Calculated properties

At the rev-vdW-DF2 level, Mo((CH3)3CN)2(N(CH3)2)2 adsorbed on Mo(110) precovered with 9.1 CO per nm² (1.75 nm² cell) shows a longest C-H bond length within the adsorbate of 1.16 Å.